Simulation summary

mTASK run on IrPd2 (space group I4/mmm), pressure: 4 GPa finished: computed VBM–CBM gap = 0.00 eV